Computed values

| Formula | Method | Remark | ΔE_ads at the bottom of the step, from the free atom (negative for exothermic adsorption) [eV] |
|---|---|---|---|
| single Cu adatom at a close-packed step of Pd(100) | PBEsol | the same calculation in r2SCAN+rVV10 missed its lab check on metal adatoms | -4.074 |
| single adatom of In at a step of type A (square microfacet) on Re(0001) | RPBE | the same calculation in r2SCAN+rVV10 missed its lab check on metal adatoms | -3.053 |
| a single Ru adatom at an A step (with a square microfacet), with Ni in every third site of its edge, of Ru(0001) | r2SCAN+rVV10 | this method missed its lab check on metal adatoms; functionals disagree on its spin; the slab's magnetism may be an artefact; the added element's arrangement is assumed | -6.308 |
| single hafnium adatom at the B-type step edge, with its triangular microfacet, on iridium (111) | r2SCAN+rVV10 | this method missed its lab check on metal adatoms; the program warned about an electronic state | -9.232 |